DFT results

amorphous In-Ga oxide (In:Ga = 2:1), O atom (bonded to 3 In and 1 Ga; 2.34 Å from the defect) at an O vacancy (charge 0; the missing O was bonded to 2 In and 2 Ga; nearest metals In at 1.8 Å, Ga at 1.8 Å, In at 2.1 Å, Ga at 2.3 Å and Ga at 3.7 Å)
functional: r2SCAN
remark: not checked against measurements; a learned potential made the glass; with the core hole its sign may differ
initial-state O 1s core-level shift (CLS) from the mean O binding energy in the defect-free film: 0.49 eV
defect-induced initial-state shift in the O 1s binding energy of the same atom: 0.32 eV

a-In-Zn-O (cation ratio In:Zn = 2:1), O atom (bonded to 4 In; 2.74 Å from the defect) at interstitial H (charge -1; as H on metal; nearest metals In at 1.9 Å, In at 2.0 Å, Zn at 2.9 Å, In at 3.1 Å and In at 3.1 Å)
functional: r2SCAN
remark: not checked against measurements; a learned potential made the glass; usually not the lowest form at this charge; without the cell's charged background, about 0.2 eV higher per unit of positive charge; with the core hole its sign may differ
initial-state O 1s core-level shift (CLS) from the mean O binding energy in the defect-free film: -0.12 eV
defect-induced initial-state shift in the O 1s binding energy of the same atom: -0.03 eV

amorphous oxide with a metal composition of In:Ga:Zn = 2:3:1, O atom (bonded to 2 In and 2 Ga; to 1 In and 2 Ga without the defect; 3.68 Å from the defect) at an O vacancy (charge +2; the missing O was bonded to 2 Ga and 1 Zn; nearest metals Ga at 2.0 Å, Zn at 2.1 Å, Zn at 2.7 Å, Ga at 3.2 Å and Ga at 3.2 Å)
functional: r2SCAN
remark: not checked against measurements; a learned potential made the glass; includes a lasting rearrangement of the glass; without the cell's charged background, about 0.2 eV higher per unit of positive charge; with the core hole its sign may differ
initial-state O 1s core-level shift (CLS) from the mean O binding energy in the defect-free film: 0.53 eV
defect-induced initial-state shift in the O 1s binding energy of the same atom: 0.47 eV

a-In-Ga-O (cation ratio In:Ga = 1:5), O atom (bonded to 2 In and 2 Ga; 3.15 Å from the defect) at interstitial H (charge -1; as a hydroxyl; nearest metals Ga at 2.6 Å, In at 2.7 Å, Ga at 2.8 Å, Ga at 2.9 Å and Ga at 3.2 Å)
functional: r2SCAN
remark: not checked against measurements; a learned potential made the glass; metals trap two of the electrons, and in HSE06 such forms are almost never as stable as charge +1; includes a lasting rearrangement of the glass; without the cell's charged background, about 0.2 eV higher per unit of positive charge; with the core hole its sign may differ
initial-state O 1s core-level shift (CLS) from the mean O binding energy in the defect-free film: 0.91 eV
defect-induced initial-state shift in the O 1s binding energy of the same atom: 0.59 eV

a-In-Ga-O (cation ratio In:Ga = 1:2), O atom (bonded to 1 In and 2 Ga; to 1 In and 3 Ga without the defect; 3.33 Å from the defect) at an O vacancy holding one H (charge -1; as H on metal; the missing O was bonded to 2 In and 1 Ga; nearest metals In at 1.6 Å, Ga at 1.8 Å, In at 2.5 Å, Ga at 3.1 Å and Ga at 3.3 Å)
functional: r2SCAN
remark: not checked against measurements; a learned potential made the glass; metals trap two of the electrons, and in HSE06 such forms are almost never as stable as charge +1; without the cell's charged background, about 0.2 eV higher per unit of positive charge; with the core hole its sign may differ
initial-state O 1s core-level shift (CLS) from the mean O binding energy in the defect-free film: -0.39 eV
defect-induced initial-state shift in the O 1s binding energy of the same atom: -0.38 eV

amorphous oxide with a metal composition of In:Ga:Zn = 2:1:2, O atom (bonded to 1 In and 3 Zn; 2.76 Å from the defect) at interstitial H (charge -1; as H on metal; nearest metals In at 1.8 Å, In at 2.0 Å, Zn at 2.4 Å, Zn at 2.7 Å and In at 3.2 Å)
functional: r2SCAN
remark: not checked against measurements; a learned potential made the glass; usually not the lowest form at this charge; without the cell's charged background, about 0.2 eV higher per unit of positive charge; with the core hole its sign may differ
initial-state O 1s core-level shift (CLS) from the mean O binding energy in the defect-free film: -0.01 eV
defect-induced initial-state shift in the O 1s binding energy of the same atom: 0.07 eV

amorphous oxide with a metal composition of In:Ga:Zn = 1:3:2, O atom (bonded to 1 In, 2 Ga and 1 Zn; 3.58 Å from the defect) at interstitial H (charge +1; as a hydroxyl; nearest metals Ga at 2.5 Å, Ga at 2.5 Å, Ga at 3.3 Å, Zn at 3.4 Å and Ga at 3.5 Å)
functional: r2SCAN
remark: not checked against measurements; a learned potential made the glass; without the cell's charged background, about 0.2 eV higher per unit of positive charge; with the core hole its sign may differ
initial-state O 1s core-level shift (CLS) from the mean O binding energy in the defect-free film: 0.18 eV
defect-induced initial-state shift in the O 1s binding energy of the same atom: 0.46 eV

amorphous In-Ga-Zn oxide (In:Ga:Zn = 1:1:2), O atom (neighbours Ga at 1.86 Å (which has 4 O), Zn at 1.97 Å (4 O), Zn at 2.10 Å (4 O), In at 2.39 Å (6 O)), defect-free, quenched sample 7
functional: r2SCAN
remark: not checked against measurements; a learned potential made the glass
initial-state O 1s core-level shift (CLS) from the mean O binding energy in the defect-free film: 0.48 eV

a-Ga-Zn-O (cation ratio Ga:Zn = 2:1), O atom (bonded to 3 Ga; to 3 Ga and 1 Zn without the defect; 2.67 Å from the defect) at an O vacancy (charge +2; the missing O was bonded to 3 Ga; nearest metals Ga at 2.1 Å, Ga at 2.1 Å, Ga at 2.6 Å, Ga at 2.8 Å and Zn at 2.9 Å)
functional: r2SCAN
remark: not checked against measurements; a learned potential made the glass; without the cell's charged background, about 0.2 eV higher per unit of positive charge; with the core hole its sign may differ
initial-state O 1s core-level shift (CLS) from the mean O binding energy in the defect-free film: 1.04 eV
defect-induced initial-state shift in the O 1s binding energy of the same atom: -0.17 eV

amorphous In-Ga-Zn oxide (In:Ga:Zn = 1:4:1), O atom (bonded to 2 In and 2 Ga; 3.65 Å from the defect) at interstitial H (charge +1; as a hydroxyl; nearest metals Ga at 2.4 Å, Ga at 2.4 Å, Ga at 2.7 Å, In at 3.1 Å and Ga at 3.1 Å)
functional: r2SCAN
remark: not checked against measurements; a learned potential made the glass; without the cell's charged background, about 0.2 eV higher per unit of positive charge; with the core hole its sign may differ
initial-state O 1s core-level shift (CLS) from the mean O binding energy in the defect-free film: 0.21 eV
defect-induced initial-state shift in the O 1s binding energy of the same atom: 0.58 eV

a-Ga-Zn-O (cation ratio Ga:Zn = 1:2), O atom (bonded to 4 Zn; 3.80 Å from the defect) at interstitial H (charge -1; as a hydroxyl; nearest metals Zn at 2.4 Å, Zn at 2.5 Å, Zn at 2.6 Å, Zn at 2.6 Å and Ga at 3.2 Å)
functional: r2SCAN
remark: not checked against measurements; a learned potential made the glass; metals trap two of the electrons, and in HSE06 such forms are almost never as stable as charge +1; includes a lasting rearrangement of the glass; without the cell's charged background, about 0.2 eV higher per unit of positive charge; with the core hole its sign may differ
initial-state O 1s core-level shift (CLS) from the mean O binding energy in the defect-free film: -0.17 eV
defect-induced initial-state shift in the O 1s binding energy of the same atom: 0.19 eV

non-crystalline InGaZnO4 formed by cooling at 3 kelvin per picosecond, O atom (bonded to 1 Ga and 2 Zn; 3.84 Å from the defect) at an O vacancy (charge +2; the missing O was bonded to 3 Ga; nearest metals Ga at 1.6 Å, Ga at 2.1 Å, Ga at 2.7 Å, Ga at 2.7 Å and In at 3.2 Å)
functional: r2SCAN
remark: not checked against measurements; a learned potential made the glass; includes a lasting rearrangement of the glass; without the cell's charged background, about 0.2 eV higher per unit of positive charge; with the core hole its sign may differ
initial-state O 1s core-level shift (CLS) from the mean O binding energy in the defect-free film: -0.32 eV
defect-induced initial-state shift in the O 1s binding energy of the same atom: -0.05 eV

a-In-Zn-O (cation ratio In:Zn = 1:2), O atom (bonded to 1 In and 3 Zn; 3.23 Å from the defect) at an O vacancy (charge +2; the missing O was bonded to 1 In and 3 Zn; nearest metals Zn at 1.9 Å, Zn at 2.3 Å, In at 2.3 Å, Zn at 2.6 Å and Zn at 2.9 Å)
functional: r2SCAN
remark: not checked against measurements; a learned potential made the glass; without the cell's charged background, about 0.2 eV higher per unit of positive charge; with the core hole its sign may differ
initial-state O 1s core-level shift (CLS) from the mean O binding energy in the defect-free film: -0.22 eV
defect-induced initial-state shift in the O 1s binding energy of the same atom: -0.03 eV

amorphous oxide with a metal composition of In:Ga:Zn = 3:1:2, O atom (bonded to 2 In and 2 Zn; 3.15 Å from the defect) at an O vacancy holding two H (charge 0; as two H on metals; the missing O was bonded to 1 In and 2 Zn; nearest metals Zn at 2.0 Å, In at 2.0 Å, Zn at 2.3 Å, In at 3.2 Å and Ga at 3.5 Å)
functional: r2SCAN
remark: not checked against measurements; a learned potential made the glass; with the core hole its sign may differ
initial-state O 1s core-level shift (CLS) from the mean O binding energy in the defect-free film: 0.04 eV
defect-induced initial-state shift in the O 1s binding energy of the same atom: 0.07 eV

a-Ga-Zn-O (cation ratio Ga:Zn = 1:1), O atom (of a hydroxyl; neighbours Ga at 1.93 Å (which has 5 O), Zn at 2.02 Å (5 O), Zn at 2.14 Å (4 O); H at 0.983 Å; 0.98 Å from the defect) at interstitial H (charge +1; as a hydroxyl; nearest metals Zn at 2.3 Å, Ga at 2.6 Å, Ga at 2.6 Å, Zn at 2.6 Å and Zn at 2.7 Å)
functional: r2SCAN
remark: not checked against measurements; a learned potential made the glass; without the cell's charged background, about 0.2 eV higher per unit of positive charge; with the core hole its sign may differ
initial-state O 1s core-level shift (CLS) from the mean O binding energy in the defect-free film: 0.63 eV
defect-induced initial-state shift in the O 1s binding energy of the same atom: 1.08 eV

a-In-Ga-O (cation ratio In:Ga = 3:1), O atom (bonded to 2 In and 1 Ga; to 3 In and 1 Ga without the defect; 2.79 Å from the defect) at an O vacancy holding two H (charge 0; as two H on metals; the missing O was bonded to 2 In and 2 Ga; nearest metals Ga at 1.8 Å, In at 2.3 Å, Ga at 2.5 Å, In at 2.6 Å and Ga at 3.5 Å)
functional: r2SCAN
remark: not checked against measurements; a learned potential made the glass; with the core hole its sign may differ
initial-state O 1s core-level shift (CLS) from the mean O binding energy in the defect-free film: -0.15 eV
defect-induced initial-state shift in the O 1s binding energy of the same atom: -0.11 eV

amorphous In-Ga-Zn oxide (In:Ga:Zn = 3:2:1), O atom (bonded to 1 In and 2 Ga; 2.58 Å from the defect) at interstitial H (charge -1; as H on metal; nearest metals Ga at 1.7 Å, Zn at 1.7 Å, Ga at 2.4 Å, In at 2.9 Å and In at 2.9 Å)
functional: r2SCAN
remark: not checked against measurements; a learned potential made the glass; usually not the lowest form at this charge; without the cell's charged background, about 0.2 eV higher per unit of positive charge; with the core hole its sign may differ
initial-state O 1s core-level shift (CLS) from the mean O binding energy in the defect-free film: -0.18 eV
defect-induced initial-state shift in the O 1s binding energy of the same atom: -0.16 eV

amorphous In-Zn oxide (In:Zn = 5:1), O atom (bonded to 4 In; 3.58 Å from the defect) at interstitial H (charge -1; as a hydroxyl; nearest metals Zn at 2.4 Å, Zn at 2.4 Å, Zn at 2.5 Å, In at 2.5 Å and In at 3.1 Å)
functional: r2SCAN
remark: not checked against measurements; a learned potential made the glass; metals trap two of the electrons, and in HSE06 such forms are almost never as stable as charge +1; includes a lasting rearrangement of the glass; without the cell's charged background, about 0.2 eV higher per unit of positive charge; with the core hole its sign may differ
initial-state O 1s core-level shift (CLS) from the mean O binding energy in the defect-free film: -0.28 eV
defect-induced initial-state shift in the O 1s binding energy of the same atom: 0.03 eV

a-In-Zn-O (cation ratio In:Zn = 1:3), O atom (bonded to 2 In and 2 Zn; 3.16 Å from the defect) at an O vacancy holding one H (charge +1; as H on metal; the missing O was bonded to 1 In and 3 Zn; nearest metals Zn at 1.7 Å, Zn at 2.2 Å, In at 2.2 Å, Zn at 2.5 Å and Zn at 3.2 Å)
functional: r2SCAN
remark: not checked against measurements; a learned potential made the glass; without the cell's charged background, about 0.2 eV higher per unit of positive charge; with the core hole its sign may differ
initial-state O 1s core-level shift (CLS) from the mean O binding energy in the defect-free film: 0.19 eV
defect-induced initial-state shift in the O 1s binding energy of the same atom: 0.15 eV

am-In2O3, O atom (bonded to 3 In; 3.36 Å from the defect) at interstitial H (charge +1; as a hydroxyl; nearest metals In at 2.4 Å, In at 2.7 Å, In at 2.8 Å, In at 2.9 Å and In at 3.7 Å)
functional: r2SCAN
remark: not checked against measurements; a learned potential made the glass; without the cell's charged background, about 0.2 eV higher per unit of positive charge; with the core hole its sign may differ
initial-state O 1s core-level shift (CLS) from the mean O binding energy in the defect-free film: -0.36 eV
defect-induced initial-state shift in the O 1s binding energy of the same atom: 0.28 eV

amorphous oxide with a metal composition of In:Ga:Zn = 4:2:3, O atom (bonded to 1 Ga and 2 Zn; 3.26 Å from the defect) at an O vacancy (charge 0; the missing O was bonded to 2 In and 1 Zn; nearest metals In at 1.8 Å, Zn at 2.0 Å, In at 2.1 Å, In at 3.5 Å and Ga at 3.5 Å)
functional: r2SCAN
remark: not checked against measurements; a learned potential made the glass; with the core hole its sign may differ
initial-state O 1s core-level shift (CLS) from the mean O binding energy in the defect-free film: -0.21 eV
defect-induced initial-state shift in the O 1s binding energy of the same atom: 0.20 eV

am-Ga2O3, O atom (bonded to 3 Ga; 3.21 Å from the defect) at interstitial H (charge +1; as a hydroxyl; nearest metals Ga at 2.5 Å, Ga at 2.5 Å, Ga at 2.7 Å, Ga at 2.9 Å and Ga at 3.1 Å)
functional: r2SCAN
remark: not checked against measurements; a learned potential made the glass; without the cell's charged background, about 0.2 eV higher per unit of positive charge; with the core hole its sign may differ
initial-state O 1s core-level shift (CLS) from the mean O binding energy in the defect-free film: 0.51 eV
defect-induced initial-state shift in the O 1s binding energy of the same atom: 0.05 eV

a-In-Ga-O (cation ratio In:Ga = 1:1), O atom (bonded to 3 In and 1 Ga; 3.80 Å from the defect) at two interstitial H from a split H2 (charge 0; as one H on metal and a hydroxyl; the metals nearest to either H are In at 1.8 Å, Ga at 2.3 Å, In at 2.7 Å, In at 2.7 Å and In at 2.8 Å)
functional: r2SCAN
remark: not checked against measurements; a learned potential made the glass; with the core hole its sign may differ
initial-state O 1s core-level shift (CLS) from the mean O binding energy in the defect-free film: 0.29 eV
defect-induced initial-state shift in the O 1s binding energy of the same atom: 0.01 eV

amorphous oxide with a metal composition of In:Ga:Zn = 1:1:4, O atom (bonded to 1 In, 1 Ga and 2 Zn; 1.91 Å from the defect) at interstitial H (charge +1; as a hydroxyl; nearest metals Zn at 2.4 Å, Zn at 2.4 Å, Zn at 2.5 Å, Zn at 2.7 Å and In at 2.7 Å)
functional: r2SCAN
remark: not checked against measurements; a learned potential made the glass; without the cell's charged background, about 0.2 eV higher per unit of positive charge; with the core hole its sign may differ
initial-state O 1s core-level shift (CLS) from the mean O binding energy in the defect-free film: 0.75 eV
defect-induced initial-state shift in the O 1s binding energy of the same atom: 0.35 eV

amorphous Ga-Zn oxide (Ga:Zn = 5:1), O atom (bonded to 3 Ga; 3.47 Å from the defect) at interstitial H (charge -1; as a hydroxyl; nearest metals Ga at 2.4 Å, Ga at 2.5 Å, Ga at 2.6 Å, Ga at 2.6 Å and Ga at 2.9 Å)
functional: r2SCAN
remark: not checked against measurements; a learned potential made the glass; metals trap two of the electrons; includes a lasting rearrangement of the glass; without the cell's charged background, about 0.2 eV higher per unit of positive charge; with the core hole its sign may differ
initial-state O 1s core-level shift (CLS) from the mean O binding energy in the defect-free film: 0.23 eV
defect-induced initial-state shift in the O 1s binding energy of the same atom: 0.01 eV

amorphous oxide with a metal composition of In:Ga:Zn = 10:1:1, O atom (bonded to 2 In and 2 Zn; 3.43 Å from the defect) at an O vacancy (charge 0; the missing O was bonded to 4 In; nearest metals In at 1.7 Å, In at 2.0 Å, In at 2.5 Å, In at 2.9 Å and Zn at 3.7 Å)
functional: r2SCAN
remark: not checked against measurements; a learned potential made the glass; with the core hole its sign may differ
initial-state O 1s core-level shift (CLS) from the mean O binding energy in the defect-free film: 0.00 eV
defect-induced initial-state shift in the O 1s binding energy of the same atom: 0.03 eV

a-In-Zn-O (cation ratio In:Zn = 1:5), O atom (bonded to 2 In and 2 Zn; 2.95 Å from the defect) at an O vacancy holding one H (charge +1; as H on metal; the missing O was bonded to 2 In and 2 Zn; nearest metals Zn at 2.0 Å, Zn at 2.0 Å, In at 2.2 Å, In at 2.9 Å and Zn at 3.2 Å)
functional: r2SCAN
remark: not checked against measurements; a learned potential made the glass; without the cell's charged background, about 0.2 eV higher per unit of positive charge; with the core hole its sign may differ
initial-state O 1s core-level shift (CLS) from the mean O binding energy in the defect-free film: 0.16 eV
defect-induced initial-state shift in the O 1s binding energy of the same atom: 0.20 eV

amorphous oxide with a metal composition of In:Ga:Zn = 1:3:6, O atom (bonded to 2 Ga and 1 Zn; 3.76 Å from the defect) at interstitial H (charge -1; as a hydroxyl; nearest metals Zn at 2.4 Å, Ga at 2.4 Å, Zn at 2.5 Å, Zn at 2.6 Å and Ga at 2.6 Å)
functional: r2SCAN
remark: not checked against measurements; a learned potential made the glass; metals trap two of the electrons, and in HSE06 such forms are almost never as stable as charge +1; includes a lasting rearrangement of the glass; without the cell's charged background, about 0.2 eV higher per unit of positive charge; with the core hole its sign may differ
initial-state O 1s core-level shift (CLS) from the mean O binding energy in the defect-free film: 0.20 eV
defect-induced initial-state shift in the O 1s binding energy of the same atom: -0.10 eV

amorphous oxide with a metal composition of In:Ga:Zn = 2:1:3, O atom (bonded to 3 In and 1 Zn; 3.15 Å from the defect) at an O vacancy holding one H (charge +1; as H on metal; the missing O was bonded to 2 In, 1 Ga and 1 Zn; nearest metals Ga at 1.7 Å, In at 2.2 Å, In at 2.5 Å, Zn at 2.5 Å and Ga at 3.2 Å)
functional: r2SCAN
remark: not checked against measurements; a learned potential made the glass; without the cell's charged background, about 0.2 eV higher per unit of positive charge; with the core hole its sign may differ
initial-state O 1s core-level shift (CLS) from the mean O binding energy in the defect-free film: -0.05 eV
defect-induced initial-state shift in the O 1s binding energy of the same atom: 0.09 eV

amorphous In-Ga-Zn oxide (In:Ga:Zn = 5:1:3), O atom (bonded to 4 In; to 3 In without the defect; 3.98 Å from the defect) at an O vacancy holding one H (charge -1; as H on metal; the missing O was bonded to 3 In and 1 Zn; nearest metals In at 1.6 Å, In at 2.0 Å, Zn at 2.1 Å, In at 2.7 Å and In at 3.4 Å)
functional: r2SCAN
remark: not checked against measurements; a learned potential made the glass; it may ionize in a larger cell; metals trap two of the electrons, and in HSE06 such forms are almost never as stable as charge +1; without the cell's charged background, about 0.2 eV higher per unit of positive charge; with the core hole its sign may differ
initial-state O 1s core-level shift (CLS) from the mean O binding energy in the defect-free film: 0.12 eV
defect-induced initial-state shift in the O 1s binding energy of the same atom: 0.13 eV

amorphous In-Zn oxide (In:Zn = 1:1), O atom (neighbours Zn at 1.97 Å (which has 4 O), In at 2.09 Å (4 O), In at 2.16 Å (6 O), Zn at 2.23 Å (4 O); 2.84 Å from the defect) at an O vacancy (charge 0; the missing O was bonded to 3 In; nearest metals In at 2.0 Å, In at 2.3 Å, In at 2.6 Å, Zn at 3.2 Å and Zn at 3.3 Å)
functional: r2SCAN
remark: not checked against measurements; a learned potential made the glass; it may ionize in a larger cell; with the core hole its sign may differ
initial-state O 1s core-level shift (CLS) from the mean O binding energy in the defect-free film: 0.37 eV
defect-induced initial-state shift in the O 1s binding energy of the same atom: 0.55 eV